Calculated properties

PBEsol on r2SCAN geometries predicts that lanthanum interstitial in amorphous SnO₂ (net charge +3, Fermi energy at midgap, cell average over ground-state sites) (remark: not checked against measurements; a learned potential made the glass) has a solution energy (against bulk La) of -9.52 eV and a solution energy (against a free La atom) of -14.27 eV.
DD-PBE0 on r2SCAN geometries predicts that an extra strontium atom in organosilicate glass (SiCOH) with one methyl group per three Si (net charge +1, Fermi energy at midgap, cell average over ground-state sites) (remark: not checked against measurements; the glass is a bond-switching model) has a solution energy (against a free Sr atom) of -2.40 eV.
PBEsol on r2SCAN geometries predicts that interstitial Sn in Mo3Si [Pm-3n] (remark: not checked against measurements; it pushes an atom of Si off its site) has a solution energy (against bulk Sn) of 7.48 eV.
r2SCAN+rVV10 on r2SCAN geometries predicts that tungsten interstitial in amorphous Ta₃N₅ (net charge +3, Fermi energy at midgap, cell average over ground-state sites) (remark: not checked against measurements; a learned potential made the glass; charge or spin leaves the guest in some cells; the glass settled further in some cells; an electronic state is unsure) has a solution energy (against bulk W) of -3.17 eV and a solution energy (against a free W atom) of -11.53 eV.
PBEsol on r2SCAN geometries predicts that N-site Mn in Ta₄N₅ [I4/m] (lowest-energy inequivalent site) (remark: not checked against measurements) has a solution energy (against bulk Mn and N2) of 3.23 eV.
PBEsol on r2SCAN geometries gives gold interstitial in amorphous Ta₃₆Si₁₄N₅₀ (inserted into the largest voids, then relaxed, average over sites) (remark: not checked against measurements; a learned potential made the glass; the glass settled further at some sites; an estimate, as the glass settled further at some sites) a solution energy (against bulk Au) of 1.13 eV.
r2SCAN meta-GGA gives vanadium-site Os in V₂N (divanadium nitride) [P3̄1m] (remark: not checked against measurements) a solution energy (against bulk Os and bulk V) of 2.56 eV.
r2SCAN meta-GGA predicts that C-site Au in HfC (hafnium carbide) [Fm3̄m] (Δμi ≤ 0 and vacancy E_f ≥ 0 as the only bounds on the rich limits, no limits from other compounds) (remark: not checked against measurements) has a solution energy (Hf-rich, Au from bulk Au) of 3.05 eV and a solution energy (C-rich, Au from bulk Au) of 4.49 eV.